- Ir3Rh3Pt2Al8 in Fmm2, Fmm2 order with 43% unlike pairs: r²SCAN+SOC (remark: doubtful: it includes the strain energy of another functional's geometry) E − E(Fmm2 order, 57% unlike pairs) -2.245 meV atom⁻¹